Formula & Symmetry & Case & Method & Remark & Result \\
\hline
electron-induced ion-pair dissociation of gaseous Pt(CO)2(NH3) into CO⁺ and Pt(CO)(NH3)⁻ & - & - & r²SCAN-D4//ωB97X-D3(BJ) & not checked against measurements & thermodynamic threshold (T = 0 K) 14.27 eV \\
H-capped silicon (100)-(2×1) surface, one H on each atom of the dimers & - & reaction Si-H* + Ge2H6 → Si-GeH2(GeH3)* + H2, 1.18 nm² cell, gas at 10 Pa & transition-state theory on r²SCAN+rVV10 & this method missed its lab check on sticking probabilities; with estimated vibrations & log₁₀ of the Arrhenius prefactor for the surface reaction starting from the adsorbed state, in s⁻¹, at 250 °C 13.0; log10[k(250 °C)/s⁻¹] for the adsorbed precursor state reacting -8.6 \\
bare Cu(111) & - & C atom (bonded to 3 H and C) of intact adsorbed EtOH, coverage 1.14 per nm² & r²SCAN on r²SCAN+rVV10 geometries & - & ground-state q_Bader(C) -0.03 e \\
amorphous form of InGaZnO4 & - & O atom (of a hydroxyl; neighbours Ga at 1.87 Å (which has 4 O), In at 2.21 Å (6 O); H at 0.991 Å; 0.99 Å from the defect) at interstitial H (charge +1; as a hydroxyl; nearest metals Ga at 2.4 Å, Ga at 2.5 Å, In at 2.5 Å, In at 2.6 Å and Zn at 3.3 Å), 1 eV broadening, energy scale calibrated to ZnO's measured peak & LAK with a full core hole on r²SCAN geometries & not checked against measurements; a learned potential made the glass & σ_peak (O K-edge absorption, 1st of 2 peaks) 1.20 Mb; O K-edge XAS peak cross-section (peak 2 of 2) 1.23 Mb \\
clean Si0.75Ge0.25(001)-(2×1) strained to Si (−1.0%) & - & reaction AsH3(g) → AsH2* + H* (dissociative adsorption) at the two atoms of one dimer (bare Si and bare Si), 2.36 nm² cell & transition-state theory on HSE06-D3(BJ)//r²SCAN+rVV10 & r2SCAN+rVV10 missed its lab check on barriers; one random arrangement of the alloy & log10 of the reaction rate per free site in s⁻¹ from the gas at 1 Torr and 800 °C 4.5; log10 of the reaction rate per free site in s⁻¹ from the gas at 1 Torr and 1000 °C 4.3; log10 of the rate constant in s⁻¹ from the adsorbed state at 400 °C 7.7; log10 of the rate constant in s⁻¹ from the adsorbed state at 600 °C 8.8; log10 of the rate constant in s⁻¹ from the adsorbed state at 800 °C 9.5; log10 of the rate constant in s⁻¹ from the adsorbed state at 1000 °C 10.0 \\
BOH(a) → OH(a) + B(a) on the Mo(111) facet & - & - & r²SCAN+rVV10//rev-vdW-DF2 & the same calculation in rev-vdW-DF2 missed its lab check & ETS − EIS, with the adsorbed reactant as initial state 0.60 eV \\
H2S adsorbed on β-Si3N4(0001) with 6.0 Si-H and 6.0 NH per nm² & - & coverage 0.67 per nm², intact & RPBE-D3//r²SCAN+rVV10 & not checked against measurements & binding energy to the surface (negative if bound) -0.29 eV \\
Cu2O & Pn-3m & Er on Cu's site, with the pure elements as reservoirs & HSE06 & the guest's 4f shell is frozen; not checked against measurements & E_form (EF at midgap) -2.34 eV; equilibrium charge state for a mid-gap Fermi level 2 e; energy of formation for net charge +2 with the electron chemical potential at the VBM -4.38 eV; energy of formation for net charge +1 with the electron chemical potential at the VBM -3.18 eV; energy of formation for net charge 0 with the electron chemical potential at the VBM -1.63 eV \\
H interstitial in amorphous In-Ga-Zn-O (In:Ga:Zn = 2:2:1) & - & - & HSE06 + transition-state theory with r²SCAN prefactors & a learned potential made the glass; the activation energy is too high, to judge by measurements & σEa of the defect diffusion coefficient over samples, charge +1, 100 to 400 °C 0.08 eV \\
the reaction AlH(Cp)* → Al(Cp)* + H* on Al-terminated θ-CuAl2(001) & - & - & RPBE//rev-vdW-DF2 & - & ETS − EIS, with the adsorbed reactant as initial state 0.28 eV \\
wurtzite GaN doped with 16.7% B on the cation sites & - & (0001) film at +1% biaxial strain, one quasi-random Ga40B8N48 cell & PBEsol & the same calculation in r2SCAN+rVV10 missed its lab check & basal-plane high-frequency permittivity ε∞,11, 3 ∥ c 5.85; ε∞ parallel to c 5.98 \\
BCl3 adsorbed on bare Pt(111) & - & coverage 0.94 per nm², intact & r²SCAN+rVV10 & - & substrate deformation energy E_def,sub 0.18 eV; molecular deformation energy on adsorption 1.93 eV; interaction energy of the deformed adsorbate and surface -3.36 eV; nonlocal vdW term of the adsorption energy -0.53 eV; adsorption-induced change in zero-point energy 0.00 eV; highest harmonic wavenumber of the adsorbate 780 cm-1 \\
wurtzite Al0.75Sc0.25N doped with 50% Ga on the cation sites & - & stress-free, one quasi-random Ga24Sc12Al12N48 cell & r2SCAN & - & cell length a 3.254 Å; unit-cell parameter c 5.152 Å \\
pseudomorphic Pd on bare TiN(100) & - & - & rev-vdW-DF2 & the same calculation in r2SCAN+rVV10 missed its lab check on wetting & wetting energy per atom for monolayer 1 (relative to unstrained bulk metal, negative if wetting is favorable) 0.65 eV; ΔE per atom for adding monolayer 2 from unstrained bulk metal -0.12 eV; ΔE per atom for adding monolayer 3 from unstrained bulk metal 0.13 eV; surface energy change Δγ at 1 ML, with the film metal referenced to its bulk 1.17 J/m^2; monolayer binding energy per adatom, relative to atoms in vacuum, for the first ML (> 0 if bound) 3.37 eV \\
IrH(PF3)4⁺ → PF3⁺ + IrH(PF3)3 (gas phase) & - & - & ωB97M-V//ωB97X-D3(BJ) & not checked against measurements & fragmentation energy at 0 K 5.00 eV \\
reaction AlH(CH3)2* → AlH(CH3)* + CH3* on Al/Ni-terminated NiAl(110) precovered with 8.5 CO per nm² & - & 0.94 nm² cell & r²SCAN+rVV10//rev-vdW-DF2 & the same calculation in rev-vdW-DF2 missed its lab check on clean surfaces' barriers; any barrier to entering the layer is left out & ETS relative to the gas-phase reactant -0.48 eV \\
Si-terminated PtSi(011) with one Pt atom 1.0 Å below the surface replaced by Zn & - & axes b < a < c, Zn relaxes off the site & rev-vdW-DF2 & this method missed its lab check on pure metals & formation energy of substitutional Zn on the Pt site (referenced to the elemental solids) 1.37 eV; seg. energy (ref. like site at depth 4.0 Å, negative favors this site) -0.67 eV \\
the reaction CH3C(CH)N* → CH3C(C)N* + H* on Co(0001) & - & - & harmonic transition-state theory on optB88-vdW//rev-vdW-DF2 & the same calculation in rev-vdW-DF2 missed its lab check on barriers & 200 °C forward rate constant, log10(k/s⁻¹) 6.8; 300 °C forward rate constant, log10(k/s⁻¹) 8.0; 400 °C forward rate constant, log10(k/s⁻¹) 8.8; log10(k_rev/s⁻¹) at 300 °C, per site at unit coverages 8.2 \\
zircon (ZrSiO4) & - & interstitial H (H_i), with the pure elements as reservoirs & rev-vdW-DF2 with HSE06 band edges & a lower state may be missing; not checked against measurements & E_form (EF at midgap) 0.65 eV; equilibrium charge state for a mid-gap Fermi level 1 e \\
OH⁻-induced Si–H bond rupture in SiH2(SiH3)-H (a molecular model of silicon) in aqueous media & - & 3 further explicit waters, etchant at 1 mol/L, associative path & ωB97M-V/SMD//B3LYP-D4 & this method missed its lab check & contribution of the gas-phase electronic energy to Δ‡G at T = 25 °C -46.1 kJ mol⁻¹; implicit solvation contribution to the free energy barrier at 25 °C 53.7 kJ mol⁻¹; ΔZPVE term in ΔG‡ (25 °C) 6.8 kJ mol⁻¹; ΔH_therm contribution to ΔG‡(25 °C) -3.2 kJ mol⁻¹; entropic contribution (−TΔS‡) to the Gibbs free energy of activation at 25 °C 53.6 kJ mol⁻¹ \\
unsupported 8-cation-layer (101) slab cleaved from ferroelectric o-HfO2 (Pca21) & - & polar axis c, with 1 NH3 taken up on each face per 36 Å² cell & PBEsol on r²SCAN+rVV10 geometries & not checked against measurements; it may have no barrier to the lower form; sensitive to the arrangement of H; only metastable & electron potential energy in vacuum outside the positive polar surface minus that outside the negative one -2.03 eV \\
Ti(NH)I adsorbed on N/Ti-terminated TiN(100) & - & - & optB88-vdW//rev-vdW-DF2 & the same calculation in rev-vdW-DF2 missed its lab check & energy of formation from Ti(s), HI(g), NH3(g) and H2(g) -2.71 eV \\
ordered Hf0.5Zr0.5O2 & #7 & Au-on-Hf substitution (Au_Hf), polar orthorhombic phase, Hf and Zr in alternate (001) planes, charge -3, atom: O with 2 Zr at 2.05 to 2.17 Å and 1 Hf at 2.07 Å, 2.4 Å from the defect & r²SCAN ΔSCF & such values missed their lab check & O 1s binding energy shift with respect to the corresponding site in the pristine bulk -1.13 eV; O 1s XPS chemical shift vs. the mean of all oxygen sites in the defect-free crystal -0.91 eV; initial-state O 1s binding-energy shift with respect to the corresponding site in the pristine crystal -1.06 eV; final-state term of the O 1s CLS (referenced to the equivalent site in the defect-free bulk) -0.07 eV \\
elementary step Ti(CH2)Cl3* + * → TiCl3* + CH2* on Al-terminated Al3Ti(110) & - & - & optB88-vdW//rev-vdW-DF2 & the same calculation in rev-vdW-DF2 missed its lab check & ETS − EIS, with the adsorbed reactant as initial state 0.68 eV \\
hydroxylated α-Al2O3(0001) termination with 15.3 μ-OH/nm² & - & F atom (in F4P; bonded to P; F-P 1.55 Å; one of 2 alike) of reacted PF5 (split into F4HOP (with OH from the slab, with no bond to the surface) and F (on Al)), coverage 0.73 per nm² & r²SCAN ΔSCF on r²SCAN+rVV10 geometries & not checked against measurements; other products may be lower & core-level shift (CLS) of F 1s with respect to the mean over the distinct F atoms bound to P in the free PF5 molecule -2.14 eV; initial-state part of the F 1s shift (relative to F bonded to P in gaseous PF5, the mean over its unlike such atoms) -1.25 eV; final-state (screening) part of the F 1s shift (relative to F bonded to P in gaseous PF5, the mean over its unlike such atoms) -0.89 eV \\
aqueous cleavage of the Si-O bond of SiF3-OH by OH⁻ & - & 3 further explicit waters, etchant at 1 mol/L, associative path & LC-ωPBE-D3(BJ)/SMD//B3LYP-D4 & this method missed its lab check & overall free-energy barrier ΔG‡ (25 °C, largest climb from the reactants or any earlier minimum) 61.1 kJ mol⁻¹; decadic logarithm of the Eyring–Polanyi rate per bond in s⁻¹ at 25 °C with etchant at 1 mol dm⁻³ 2.1 \\
gaseous NbCl4(NCO)⁻ & - & doublet, anion of: tetrachloro(isocyanato)niobium & ωB97X-D3(BJ) & - & Nb partial atomic charge (Hirshfeld) 0.65 e; least positive Hirshfeld partial charge among the chlorine atoms -0.36 e; Hirshfeld charge of the most positive chlorine atom -0.28 e; Hirshfeld charge on the isocyanato ligand -0.37 e; Nb Hirshfeld spin population 0.80; lowest Hirshfeld spin population (Nα − Nβ) on one Cl atom 0.04 \\
gaseous Mn(allyl)2 & - & name: bis(allyl)manganese & ωB97X-D3(BJ) & a ground state's spin is unsure & ZPVE 3.810 eV \\
HfF4 in amorphous form & - & reaction Hf* + 4 F* + 4 CH4(g) → Hf vacancy + Hf(CH3)4(g) + 4 HF(g) at a top Hf atom (originally bonded to 6 F), 1.39 nm² cell & r²SCAN+rVV10 & this method missed its lab check on which materials etch; one site of one small amorphous model & overall reaction energy, normalised to the number of atoms removed 12.85 eV \\
Se-site Cl in free-standing 1T-ZrSe2 single layer & - & - & HSE06 & depends on the cell's size; a lower bound, as the guest's own compounds aren't counted; not checked against measurements & ΔEf, neutral charge state, Zr-rich, Cl supplied by Cl2 gas -2.77 eV; ΔEf, neutral charge state, Se-rich, Cl supplied by Cl2 gas -0.42 eV \\
an isolated pair of neutral Cl and Fe atoms & - & lowest electronic state found, relative to the separate atoms & scalar-relativistic Hartree-Fock & not checked against measurements & interaction energy ΔE_int at 0.2 Å 8450.1 eV; interaction energy ΔE_int at 0.25 Å 5317.0 eV; interaction energy ΔE_int at 0.3 Å 3479.5 eV; interaction energy ΔE_int at 0.35 Å 2358.0 eV; interaction energy ΔE_int at 0.4 Å 1638.9 eV; interaction energy ΔE_int at 0.45 Å 1173.5 eV \\
adsorbed COS on alpha-cristobalite SiO2(101), 4.9 single SiOH/nm² & - & coverage 0.61 per nm², intact & r²SCAN+rVV10 & - & shortest H···O hydrogen-bond distance (surface O-H donor) 2.00 Å; largest change in d(C–O) from the free to the adsorbed molecule 0.007 Å; largest change in d(S–C) from the free to the adsorbed molecule -0.007 Å \\